Simulation summary

Tl2AgPu3O12 (C2/m, No. 12) by r²SCAN shifted to the HSE06 gap -> refractive index at 589 nm for light polarized at 9° to a 2.52, refractive index n along [010] at λ = 589 nm 2.75, 589 nm index of refraction with vibration direction nearly normal to (001) 2.90
KMg2Cd2As3 (R-3m, No. 166) by r²SCAN+rVV10 -> band-gap shift per unit pressure 59.3 meV/GPa, theoretical band-gap deformation potential dE_g/d ln V -2.32 eV, theoretical direct band gap deformation potential ∂E_g,dir/∂ln V -2.32 eV, bulk modulus under hydrostatic loading 39.1 GPa
β-Zn3As2O6 by r2SCAN meta-GGA -> m_h* along b 4.0 m_e, m_h at 4° to [001] 6.8 m_e, m_h at 4° to the (100) plane normal 28 m_e
C18H14N4O2 (P-1, No. 2) by r²SCAN+rVV10 -> CBM effective mass 2.00 m_e
Hf4PtZn3 (Pmm2) by r2SCAN meta-GGA -> shear elastic modulus 60.7 GPa, E 158 GPa, Poisson's ratio 0.31, ρ_calc 12.6 g cm⁻³, bulk modulus under hydrostatic loading 135 GPa, universal anisotropy index (5G_V/G_R + K_V/K_R − 6) 1.2
Mn2Pd2PtCu2 (C2/m, No. 12) by r2SCAN meta-GGA -> Mn 3d orbital occupancy per atom 5.5, normalized first moment of the occupied Mn 3d projected density of states about E_F -3.34 eV, Pd 4d orbital occupancy per atom 9.4, normalized first moment of the occupied Pd 4d projected density of states about E_F -3.19 eV, Pt 5d orbital occupancy per atom 9.2, normalized first moment of the occupied Pt 5d projected density of states about E_F -3.46 eV
Ta5S8 (P6_3/mmc, No. 194) by r2SCAN meta-GGA -> ΔE_f -1.24 eV per atom
Y2AgC (R-3m, No. 166) by r2SCAN meta-GGA -> yttrium electric field gradient (V_zz) 4.28 ×10²¹ V/m², (V_xx − V_yy)/V_zz at the Y site 0.00, silver electric field gradient (V_zz) 1.50 ×10²¹ V/m², (V_xx − V_yy)/V_zz at the Ag site 0.00, carbon electric field gradient (V_zz) 0.49 ×10²¹ V/m², (V_xx − V_yy)/V_zz at the C site 0.00